compound & space group & case & functional & remark & result \\
\hline
clean Si-Co-Si trilayer-terminated CoSi₂(111) & - & surface Si atom (bonded to 3 Co and 2 Si, and to F of the adsorbate; 0.1 Å below the adsorbate-free surface's top heavy atom) beside reacted MoF6 (split into F4Mo (on Co and Si) and 2 × F (on Si)), adsorbed at a surface density of 0.91 × 10¹⁴ per cm² & PBEsol ΔSCF on r²SCAN+rVV10 geometries & its lab check passed, but had no case like this; other products may be lower & Si 2p3/2 binding energy (referenced to the Fermi level, calibrated to one measured line) 100.17 eV; binding energy offset of the silicon 2p3/2 photoemission peak from the substrate's own peak 0.60 eV \\
YRhIn & P6̄2m & after r2SCAN structural relaxation & r²SCAN + Boltzmann transport with a constant mean free path & this method missed its lab check; so anisotropic that a polycrystal's value can lie far from the mean & ordinary Hall coefficient R0 at 295 K in a weak field parallel to a (negative for electron-like carriers) -1.50 ×10⁻¹⁰ m³/C; normal Hall coefficient at 295 K in a weak magnetic field parallel to c (negative for n-type conduction) -2.35 ×10⁻¹⁰ m³/C; ordinary Hall coefficient R0 in the weak-field limit at 295 K, averaged over directions (negative for electron-like carriers) -1.78 ×10⁻¹⁰ m³/C \\
amorphous InGaZnO4 & - & In atom (neighbours O at 2.05, 2.09, 2.19 and 2.20 Å; nearest metal Zn at 3.05 Å; 4.39 Å from the defect) at an O vacancy (charge +1; the missing O was bonded to 2 In, 1 Ga and 1 Zn; nearest metals Zn at 2.2 Å, In at 2.2 Å, In at 2.4 Å, Ga at 2.8 Å and Zn at 3.2 Å) & LAK on r²SCAN geometries & a learned potential made the glass; it may ionize in a larger cell; this form is never the stable one in HSE06 & atomic s spin population ρs in the PAW sphere 0.004 electrons; l = 1 projected spin population in the atom's PAW augmentation sphere 0.002 electrons; d contribution to the atomic spin moment inside the PAW sphere 0.001 electrons \\
Si-I & - & Au-N pair (Au_{Si}–N_{Si}), charge -1, spin 1/2, about Cs symmetry, nucleus: Si with 3 Si at 2.31 to 2.35 Å and 1 Au at 2.38 Å, 2.38 Å from the atom with the most spin, mean of 2 alike & DD-PBE0 on HSE06 geometries & - & net unpaired spin inside the atomic Voronoi polyhedron 0.171 electrons \\
V_O containing one H in amorphous In_3Sn_1Zn_2O_x & - & mean over sites, Fermi level at the conduction band minimum, against ½O₂ and ½H₂ & HSE06 (relaxed in HSE06) & a learned potential made the glass; not checked against measurements & defect formation energy, q = +1 2.63 eV \\
a-Si₃N₄ slab terminated by NH₂ (4.3 nm⁻²) and NH (4.3 nm⁻²) & - & reaction PhSH → SPh* + H* (by S-H scission, opening one of the surface's Si-N bonds; PhSH = benzenethiol), in-plane cell area 1.16 nm² & ωB97M-V//r²SCAN+rVV10 & not checked against measurements; its edge-sharing tetrahedra may be unusually reactive; one patch of a glass that a learned potential made; the slab has a lower form & reaction energy to the adsorbed products relative to the separated reactants (annealed surface) -0.72 eV \\
α-cristobalite SiO2(101) with 4.9 single silanols per nm² & - & reaction O-H* + SiHCl3 → O-SiHCl2* + HCl (first ligand exchange), 1.63 nm² cell & transition-state theory on rev-vdW-DF2//r²SCAN+rVV10 & r2SCAN+rVV10 missed its lab check on barriers & log rate (base 10, s⁻¹ per free site) with the gas at 1 Torr as the initial state, at 100 °C -5.7; log rate (base 10, s⁻¹ per free site) with the gas at 1 Torr as the initial state, at 200 °C -4.4; log rate (base 10, s⁻¹ per free site) with the gas at 1 Torr as the initial state, at 300 °C -3.5; log rate (base 10, s⁻¹ per free site) with the gas at 1 Torr as the initial state, at 400 °C -2.9; common logarithm of the rate constant in s⁻¹ for the adsorbed reactant to cross the barrier at 100 °C 1.1; common logarithm of the rate constant in s⁻¹ for the adsorbed reactant to cross the barrier at 200 °C 3.3 \\
TiN(001)/monoclinic ZrO₂(010)/TiN(001) capacitor with excess oxygen (5.5 atoms/nm²) & - & O atom (bonded to 1 Ti at 1.91 Å and 2 Zr at 2.07 to 2.14 Å; bonded to the added Ti; 4.3 Å into the monoclinic ZrO2(010) from the electrode's outer plane) at Ti on Zr's site (3.0 Å into the monoclinic ZrO2(010) from the electrode's outer plane) in a stack & LAK ΔSCF on r²SCAN geometries & atoms' shifts narrowly missed their lab check; one small model of the interface; the shift's zero is unsure by a few tenths of an eV & ΔEB(O 1s) with respect to the mean EB 3 to 5.5 Å from the metal in monoclinic ZrO₂(010) without the defect -0.40 eV \\
gas-phase reaction TaCl4I → TaCl3I + Cl & - & - & CCSD(T)//PBE0-D3(BJ) & - & DH_298 (bond dissociation enthalpy) 342.2 kJ/mol \\
SiHF₂ → SiF₂ + H (gas phase) & - & - & r²SCAN-D4//ωB97X-D3(BJ) & not checked against measurements & dissociation energy at 0 K 1.99 eV \\
Al(CH₃)Cl₂(ads) → AlCl₂(ads) + CH₃(ads) on Co(0001) & - & - & harmonic transition-state theory on RPBE//rev-vdW-DF2 & no saddle, as the path falls straight to the products; a reactant or product has no intact minimum & log10 of the reverse reaction rate per site in s⁻¹ at unit coverages and 300 °C 8.4 \\
CH₃NH₂ adsorbate on a Mo/Si-terminated (110) slab of tetragonal MoSi₂ & - & - & r²SCAN+rVV10//rev-vdW-DF2 & the same calculation in rev-vdW-DF2 missed its lab check & surface binding energy of the adsorbate, Eb (negative if bound) -1.43 eV; energy of formation from CH₄(g), NH₃(g) and H₂(g) -0.28 eV \\
isolated neutral As–Kr diatomic system & - & lowest-energy state found, μ > 0 for Kr(δ+) polarity & scalar-relativistic r²SCAN & - & dipole at 1.3 Å internuclear separation 3.63 D; dipole at 1.4 Å internuclear separation 3.76 D; dipole at 1.5 Å internuclear separation 3.84 D; dipole at 1.6 Å internuclear separation 3.87 D; dipole at 1.8 Å internuclear separation 3.76 D; dipole at 2 Å internuclear separation 3.47 D \\
a-Si:H with 10 at.% H (H₁₂Si₁₀₈ model) & - & one Ar atom, energetically preferred site in one glass model, centered 2.57 Å from the nearest atom of the unperturbed network, closest approach Ar–H at 2.65 Å & r²SCAN+rVV10 & not checked against measurements; a learned potential made the glass & solution energy (relative to the free gas, negative if bound) -0.23 eV; change in zero-point energy on dissolution 0.01 eV \\
an O vacancy with added 2 F near the interface of amorphous HfO2 on amorphous InGaZn4O7 & - & 2.7 Å into the amorphous InGaZn4O7 from interface 1 & HISS & one site in one model; shallow levels aren't counted; includes a wider rearrangement of the stack & stable defect charge from VBM to CBM of amorphous InGaZn₄O₇ 0.00 e \\
an interstitial O2 molecule in amorphous In-Ga-Zn oxide (In:Ga:Zn = 2:1:2) & - & at a site beside a void where it rests at charge 0 as a triplet O2 molecule, with O bonded to no metal, and O bonded to Zn at 2.44 Å, Fermi level at the conduction band minimum, against O2 gas & r2SCAN & a learned potential made the glass; not checked against measurements, and a related check on crystals missed; without dispersion; one site in one model & defect formation energy, q = 0 0.56 eV \\
the reaction Ta(NH2)I4* → Ta(NH)I4* + H* on N-terminated ε-TaN(10-11) & - & - & rev-vdW-DF2 & this method missed its lab check; the barrier may be far too high, as the path may not begin at the reactant's lowest pose & barrier height from the adsorbed reactant to the transition state 1.05 eV \\
Al₃Sc & Pm3̄m & isolated 0.61 nm thick (100) slab, 3-atomic-layer slab with two Al-terminated surfaces & r2SCAN & - & relaxed d_1,2 (top layer = 1) 2.060 Å; relaxed d_2,3 (top layer = 1) 2.060 Å \\
YB₆ & Pm3̄m & after r2SCAN structural relaxation & r2SCAN & - & ρ₀λ product (constant mean free path approximation) 15.4 ×10⁻¹⁶ Ω m² \\
bare Ru(0001) & - & reaction benzaldehyde → C7H5O* + H* (by C-H scission), 1.01 nm² cell & r²SCAN+rVV10 & not checked against measurements & energy change of reaction from isolated reactants to adsorbed products -3.93 eV \\
Al(iPr-amd)I2* → AlI₂* + iPr-amd* on Al/Co-terminated CoAl(110) & - & iPr-amd: N,N'-diisopropylacetamidinate & optB88-vdW//rev-vdW-DF2 & this method puts whole depositions too far uphill; an adsorbate has partly split; a bond is so stretched that an adsorbate may be little more than its pieces & reaction energy with each species adsorbed separately 0.95 eV \\
otherwise Cl-terminated Si(001)-(2×1) with rebonded SB steps & - & reaction Cl* + H* → HCl(g) (recombinative desorption) at two neighbouring rebonded atoms at a step's foot (Ge-Cl and Ge-H), in-plane supercell area 4.73 nm² & transition-state theory on rev-vdW-DF2//r²SCAN+rVV10 & r2SCAN+rVV10 missed its lab check on barriers; a state with two lone dangling bonds may have a lower, spin-polarized form; the products lie above the transition state; the saddle may be that of another motion & base-10 logarithm of the barrier-crossing rate constant in s⁻¹ at 400 °C 2.4; base-10 logarithm of the barrier-crossing rate constant in s⁻¹ at 600 °C 5.1; base-10 logarithm of the barrier-crossing rate constant in s⁻¹ at 800 °C 6.9; base-10 logarithm of the barrier-crossing rate constant in s⁻¹ at 1000 °C 8.1 \\
ScAl₇N₈ & Cm & W interstitial, ordered alloy & G0W0@r²SCAN + r²SCAN relaxation energies & a lower state may be missing; spin-orbit coupling matters here, and is left out; less sure for a partly filled d or f shell; an unsure finite-size correction; the host's gap may be too narrow; not converged with the cell's size; not checked against measurements & charge-state transition level (+5/+6) referenced to the VBM 0.74 eV \\
gaseous Mo(C2Me2)(CO)4 & - & name: (2-butyne)tetracarbonylmolybdenum & binary-encounter-Bethe (BEB) theory on Hartree-Fock orbitals with an ωB97M-V threshold & not checked against measurements; Hartree-Fock's electronic state may differ from DFT's & total electron ionization cross section at 50 eV 22.0 Å²; total electron ionization cross section at 70 eV 24.1 Å²; total electron ionization cross section at 100 eV 24.1 Å²; total electron ionization cross section at 200 eV 19.9 Å²; total electron ionization cross section at 500 eV 12.1 Å²; total electron ionization cross section at 1000 eV 7.45 Å² \\
gaseous hexacarbonylmolybdenum (Mo(CO)6) & - & Mo atom (bonded to 6 C), free molecule & r²SCAN+rVV10 & - & d_Mo-C 2.05 Å \\
an O vacancy holding one H in amorphous Ga-Zn oxide (Ga:Zn = 1:5) & - & mean over 5 sites with 4 Zn around the site & HSE06 & a learned potential made the glass; not checked against measurements; the RPA puts such levels lower in energy; some of its traps are shallow in r2SCAN, and may ionise in a larger cell & charge-state transition level (-1/+1) under the CBM -0.48 eV; +1/-1 defect level depth below the conduction band edge (positive = below EC), after any hop to a lower-energy site in each charge state -0.57 eV \\
bare TiN(111), ending in Ti & - & - & PBEsol ΔSCF on r²SCAN+rVV10 geometries & its lab check passed, but had no case like this; its calibration, in a metal, may not carry over & binding energy of titanium 2p3/2 core electrons in the bulk interior, relative to the Fermi energy and calibrated to one measured line 454.76 eV \\
interstitial C in the Rh(100) subsurface & - & C areal density 1.7 nm⁻², energetically preferred site between 2.15 and 4.3 Å deep & RPBE on rescaled rev-vdW-DF2 geometries & the same calculation in rev-vdW-DF2 missed its lab check on pure metals & ΔE_abs of C vs. gas-phase CH₄ − 2 H₂ (negative = exothermic) 2.25 eV; E − E(C on surface) 1.30 eV \\
the reaction HCO* → CO* + H* on W(110) & - & - & RPBE//rev-vdW-DF2 & - & barrier height from the adsorbed reactant to the transition state 0.79 eV \\
Al_Ti substitutional defect in amorphous Ti₄₂Si₈N₅₀ & - & site-averaged & r2SCAN & not checked against measurements; a learned potential made the glass & substitution energy relative to bulk Al and bulk Ti 1.13 eV \\
α-In₂Se₃/α-In₂Se₃ bilayer (top layer fourfold side down, bottom layer fourfold side up) undergoing interlayer translation from AcBbA BcCaB to AcBbA CaAbC & - & compressed along the stacking direction at 8 GPa, stacking written bottom first, anions in caps & r²SCAN+rVV10 & not checked against measurements; a layer's own planes slip at some shifts, so it may keep its form only by symmetry; the stacking is a saddle in r2SCAN+rVV10 once the layers' own planes may shear & lattice constant (fixed at the monolayer value) 4.028 Å; change in the electrostatic potential step (top vacuum minus bottom vacuum) -3.0 mV; switchable P_2D (half the absolute change in vertical dipole per area) 0.013 pC/m \\
*CH₃CHCHC(CH₃)O → *CH₃CCHC(CH₃)O + *H over Mo(110) & - & - & harmonic transition-state theory on optB88-vdW//rev-vdW-DF2 & the same calculation in rev-vdW-DF2 missed its lab check on barriers & log10(k1/s⁻¹), forward step, T = 200 °C 10.3; log10(k1/s⁻¹), forward step, T = 300 °C 10.8; log10(k1/s⁻¹), forward step, T = 400 °C 11.2; log10 of the reverse reaction rate per site in s⁻¹ at unit coverages and 300 °C 3.5; log10 γ at 300 °C, γ = reaction probability per gas-surface collision 0.0 \\